DFT results

1. low-density amorphous InGaZnO4 (5.24 g/cm³), In atom (bonded to 5 O at 2.03 to 2.18 Å), defect-free, quenched sample 4: r2SCAN with semicore states (remark: such values missed their lab check, which had only other elements; a learned potential made the glass) indium-115 quadrupolar coupling C_Q -172 MHz